formula & space group & case & theory & remark & result \\
\hline
YSeF & Pnma & neutral Y vacancy, 24-atom cell, from the pure elements & PBEsol & doubtful: the cell, or its vacuum, may be too small for this result & E_f 7.9 eV \\
A15 W3Si & Pm-3n, no. 223 & - & PBEsol & - & atomic volume 15 Å³/atom \\
LaBaTe2 & R-3m, no. 166 & (11-20)-oriented surface, 7.0 Å film & r2SCAN+rVV10 & - & electronic density of states near the Fermi level (within about 0.2 eV) 0.506 states/eV per atom \\
PtSSe & - & Te substituting for Se (site 2 of 3) in a sheet, 1 in 9 & HSE06 & doubtful: it includes the strain energy of another functional's geometry & substitution energy E_sub 0.2 eV \\
In3Ag8 & C2/m, no. 12 & (100)-oriented surface, 9.0 Å film & HSE06 & - & work function Φ 4.0 eV \\
SnAlPt5 & P4/mmm, no. 123 & neutral antisite Sn on the Pt sublattice (11-fold site), 28-atom cell & HSE06 & - & electronic density of states near the Fermi level (within about 0.4 eV) 0.185 states/eV per atom \\
In2Te3 & Cm, no. 8 & Sb dopant on a Te site (3-fold site), 1 in 21 & PBEsol & - & substitution energy E_sub 0.7 eV \\
TiVN & P3m1 & (11-20) surface, 7.2 Å film & optB88-vdW & - & electronic density of states near the Fermi level (within about 0.2 eV) 0.678 states/eV per atom; spin polarization near the Fermi level 6.69 %; largest atomic spin magnetic moment 0.932 Bohr magnetons \\
Fe2Si & P-3m1, no. 164 & Al dopant on a Fe site (next to 3 Fe and 5 Si), 1 in 24 & HSE06 & - & electronic density of states near the Fermi level (within about 0.4 eV) 0.329 states/eV per atom; spin polarization near the Fermi level -28.47 %; total magnetization of the cell 52.02 Bohr magnetons; largest atomic spin magnetic moment 3.012 Bohr magnetons \\
SnInSbTe4 & R3m & sheet, 1 layer & LDA & - & calculated E_gap 0.3 eV \\
ZnIrLa & P-6m2, no. 187 & (11-20)-oriented surface, 6.5 Å film & HSEsol & doubtful: it includes the strain energy of another functional's geometry & surface energy per unit area 1.3 J m-2 \\
PtSr2H6 & Cmce, no. 64 & (110)-oriented surface, 10.3 Å film & r2SCAN & - & electron affinity 1.8 eV \\
Ni3Pt3Mo & P6_3/m, no. 176 & (0001)-oriented surface, 8.6 Å film & r2SCAN & - & surface energy per unit area 1.9 J m-2 \\
HfZr3NbN5 & I4mm & (110) surface, 4.5 Å film & PET-OMAD-S (machine-learned potential) & - & surface energy per unit area 1.3 J m-2 \\
Sn2Ir2Ce & Cmme, no. 67 & - & r2SCAN & doubtful: the cells may be in different spin or electronic states, so their differences needn't come from the stated change & electronic density of states near the Fermi level (within about 0.4 eV) 1.003 states/eV per atom; spin polarization near the Fermi level 48.06 %; largest atomic spin magnetic moment 0.854 Bohr magnetons \\
GaIr6Ru & P4/mmm, no. 123 & neutral Ru monovacancy, 32-atom cell & MS1 & - & electronic density of states near the Fermi level (within about 0.4 eV) 0.818 states/eV per atom \\
Pt3Bi4Te2 & P31m & (10-10) surface, 12.2 Å film & HISS & - & electronic density of states near the Fermi level (within about 0.2 eV) 0.390 states/eV per atom \\
CsKCd2Sb2 & P-3m1 & - & PBEsol & without LO-TO splitting & maximum zone-center phonon frequency (no LO-TO splitting) 165 cm^-1 \\
Pt2Ni12Si7 & P-6 & neutral Si vacancy (site 1 of 3), 42-atom cell & HSE06 & - & electronic density of states near the Fermi level (within about 0.4 eV) 0.304 states/eV per atom \\
Sn2NiCu2Au & C2/m, no. 12 & - & vdW-DF2 & doubtful: it includes the strain energy of another functional's geometry & E_form 0.1 eV/atom \\
SnNi6Sr2 & C2/m, no. 12 & - & r2SCAN & - & atomic volume 17 Å³/atom \\
Ni4Pt4Fe & I4/mmm, no. 139 & - & MACE-MPA-0 (machine-learned potential) & - & E_form -0.1 eV/atom \\
Ti6AuAs2 & P-62m & (10-10) surface, 6.1 Å film & r2SCAN+D3(BJ)-ATM+SOC & - & work function Φ 4.0 eV \\
Y3AsS2 & Immm, no. 71 & (100)-oriented surface, 5.9 Å film & HSEsol & doubtful: it includes the strain energy of another functional's geometry & surface energy per unit area 1.3 J m-2 \\